DFT results

At the PET-OMat-S (machine-learned potential) level, C4H14Br2CoN2O6 [#14] (in the unit cell of C4H14Cl2CoN2O6) shows a lowest optical phonon frequency at Γ (imaginary shown as negative) of 30.72 cm⁻¹.
According to PET-OMAD-S (machine-learned potential), Sr3Ag2Zn2As4 [#164] has a lowest optical phonon frequency at Γ (imaginary shown as negative) of 41.01 cm⁻¹.